Task: estimate the SevenNet-0 (machine-learned potential) result for MnCoPtAl [F$\bar{4}$3m, no. 216].
Answer: modulus of rigidity (Hill average) 17.97 GPa, VRH Young's modulus 52.18 GPa, elastic tensor component C$_{11}$ 183.0 GPa, elastic tensor component C$_{12}$ 181.3 GPa, elastic tensor component C$_{44}$ 55.99 GPa and Poisson's ratio ν$_{H}$ in the Hill approximation 0.452

Task: estimate the GFN1-xTB (tight binding) result for a neutral W-on-Mo antisite (site 2 of 2) in WTiMo2S8 [P3m1] (36-atom cell) (remark: doubtful: it relaxed to a cell whose proportions differ from the given one's by over 8%).
Answer: near-Fermi-level density of states (DOS, window half-width ≈ 0.4 eV) 0.290 states/eV per atom

Task: estimate the HSE06+D3 result for an isolated sheet of Mo$_{3}$S$_{5}$Te [Cm, no. 8] (1-layer).
Answer: average nearest-neighbor distance ⟨d$_{NN}$⟩ 2.413 angstrom, distance between the outermost atomic planes 3.520 angstrom, length of lattice vector a 3.196 angstrom and b 16.51 angstrom

Task: estimate the r2SCAN result for the point defect Ca$_\text{Ba}$ in rhombohedral barium titanium oxide [R3m, no. 160] (1 of 9 replaced).
Answer: substitution energy 0.31 eV

Q: What does PBEsol give for In substituting for Ir in Ca4IrO6 [R-3c] (1 in 4)?
A: The net spin magnetisation per cell is 4 Bohr magnetons and the highest spin magnetic moment among all atomic sites is 0.647 Bohr magnetons.

Q: What does HSE06 give for RuCuCo$_{2}$Al$_{4}$ [I4/mmm, no. 139]?
A: The near-Fermi-level density of states (DOS, window half-width ≈ 0.4 eV) is 0.199 states/eV per atom.

Task: estimate the EAM (force field) result for a (11$\bar{2}$0) slab of 4H-elemental silver [P6$_{3}$/mmc, no. 194] (4.3 Å thick).
Answer: γ$_{surf}$ 1.10 J/m^2
In the lab, Ag (Fm-3m) shows a mean surface energy of 1.14 J/m².

Q: What does PET-OMAD-S+D3(BJ) (machine-learned potential) give for KNa2Au3As2 [R-3m]?
A: The bulk modulus K is 41 GPa.

Task: estimate the PBEsol result for ordered Rb$_{3}$Ta$_{0.5}$Nb$_{0.5}$Se$_{3}$Te [Cm, no. 8].
Answer: computed energy gap 1.69 eV

Q: What does r²SCAN+SOC give for the point defect Ge$_\text{Al}$ (site 1 of 4) in Mg$_{3}$LaAl$_{8}$ [P3m1, no. 156] (x_Ge = 4.17%)?
A: The near-Fermi-level density of states (DOS, window half-width ≈ 0.4 eV) is 0.394 states/eV per atom.

Task: estimate the TM result for NaRhSe2 [R-3m].
Answer: computed energy gap 0.72 eV

Task: estimate the HSE06 result for ScAgSnS4 [Imma].
Answer: computed largest E$_{g}$ near the Fermi energy 0.941 eV and computed HOMO-LUMO energy gap ΔE$_{HL}$ 0.941 eV

Task: estimate the r²SCAN+SOC result for the (11-20) surface of Au2GeSb [R-3m] (5.9 Å film) (remark: doubtful: it includes the strain energy of another functional's geometry).
Answer: γ$_{surf}$ 0.63 J/m^2

Task: estimate the r²SCAN+D3(BJ) result for a (110) slab of Ca$_{2}$ZnO$_{3}$ [Cmc2$_{1}$, no. 36] (11.2 Å thick) (remark: doubtful: the cells may differ in a second way, such as a distortion that only some of them made, so their differences needn't come from the stated change).
Answer: electron affinity 1.32 eV

Q: What does r2SCAN give for Ta$_{3}$VCu$_{2}$ [Amm2, no. 38]?
A: The formation energy per atom is 0.09 eV/atom.

Q: What does LDA give for SrPtGa [P-6m2]?
A: The near-Fermi-level density of states (DOS, window half-width ≈ 0.4 eV) is 0.620 states/eV per atom.

Q: What does r2SCAN give for a (100) slab of SrHg$_{2}$In$_{2}$ [I4/mmm, no. 139] (6.9 Å thick) (remark: doubtful)?
A: The near-Fermi-level density of states (DOS, window half-width ≈ 0.2 eV) is 0.636 states/eV per atom.

Task: estimate the HISS result for a (001) slab of Ba$_{2}$PbF$_{6}$ [Immm, no. 71] (6.4 Å thick).
Answer: computed direct band gap 6.805 eV

Q: What does N12 give for a (100) slab of Ti$_{2}$BN [Cmcm, no. 63] (7.8 Å thick)?
A: The computed energy gap is 0.00 eV.

Task: estimate the HSEsol+SOC result for a (100) slab of Pb$_{3}$S$_{2}$Se [Immm, no. 71] (4.2 Å thick).
Answer: ionization energy 5.27 eV

Task: estimate the PBEsol result for a (110) slab of NbAu$_{4}$Ag [P4/mmm, no. 123] (6.1 Å thick).
Answer: work function Φ 4.71 eV

Task: estimate the r²SCAN+SOC result for Zr3TaPt2Ge4 [Cm] (remark: doubtful: it includes the strain energy of another functional's geometry).
Answer: ΔE$_{mix}$ vs. C2/m Zr$_{2}$PtGe$_{2}$ and C2/m Ta$_{2}$PtGe$_{2}$ 23.43 meV per atom

Task: estimate the SCAN result for a (001) slab of iridium dinitride [P2$_{1}$/c, no. 14] (4.6 Å thick) (remark: doubtful: it includes the strain energy of another functional's geometry).
Answer: γ$_{surf}$ 0.71 J/m^2

Task: estimate the PET-MAD-S 1.6 (machine-learned potential) result for Li substituting for Ga in Nb2GaC MAX phase [P63/mmc] (1 in 8).
Answer: substitution energy 1.40 eV

Q: What does HSE06 give for a (100) slab of cesium aluminum chloride [Pnma, no. 62] (11.6 Å thick)?
A: The ionization energy is 8.20 eV.

Task: estimate the PBEsol result for a (001) slab of Mn$_{6}$FeCo$_{5}$ [Immm, no. 71] (5.9 Å thick).
Answer: work function Φ 4.87 eV

Q: What does r²SCAN+rVV10 give for the (010) surface of In3Al2NP4 [Cm] (5.9 Å film)?
A: The ionization energy is 5.56 eV.

Task: estimate the LDA result for TiCo$_{2}$P$_{2}$ [P$\bar{3}$m1, no. 164].
Answer: near-Fermi-level density of states (DOS, window half-width ≈ 0.4 eV) 0.751 states/eV per atom

Q: What does PBEsol give for a (010) slab of InAlTe$_{3}$ [P2$_{1}$/c, no. 14] (8.1 Å thick)?
A: The ionization energy is 5.37 eV.

Task: estimate the PET-OMat-S (machine-learned potential) result for Y$_{8}$CoAgAu [Cm, no. 8].
Answer: formation energy per atom -0.25 eV/atom

Q: What does r2SCAN give for the (11-20) surface of ScInAl [P-6m2] (13.9 Å film)?
A: The near-Fermi-level density of states (DOS, window half-width ≈ 0.2 eV) is 0.472 states/eV per atom.

Task: estimate the r2SCAN result for a (11$\bar{2}$0) slab of FeCoPt [P$\bar{6}$m2, no. 187] (10.2 Å thick).
Answer: average nearest-neighbor distance ⟨d$_{NN}$⟩ 2.449 angstrom, film thickness measured between the outermost atomic centers 8.322 angstrom and minimum distance between any two atoms 2.357 angstrom